Q: What does r2SCANh give for C9H8BrNO2 (P-1) (at 4 GPa)?
A: The calculated band gap E_g is 2.34 eV.

Task: estimate the GW (G₀W₀@HSE06) result for AsCoO4 (P2/m, no. 10).
Answer: calculated band gap E_g 4.52 eV

Q: What does v2-sregTM give for AlGaLaZn2 (Imm2, no. 44) (+1% equibiaxial strain in (001), other strain components zero)?
A: The calculated band gap E_g is 0.00 eV.

Q: What does HSE06 give for AgCdS2Tl (P2/c, no. 13)?
A: The calculated band gap E_g is 2.23 eV.

Task: estimate the r2SCAN result for BrFeKO6 (P312, no. 149) (at 5 GPa) (remark: doubtful: two programs disagree under PBEsol).
Answer: calculated band gap E_g 0.64 eV

Q: What does HSE06 give for KRbSZn (F-43m, no. 216)?
A: The calculated band gap E_g is 2.61 eV.

Q: What does PBEsol give for Au6Ge5 (C2/m, no. 12) (using the Au6Sn5 cell parameters)?
A: The calculated band gap E_g is 0.00 eV.

Task: estimate the r2SCAN result for HfScSn (P4/nmm, no. 129).
Answer: calculated band gap E_g 0.00 eV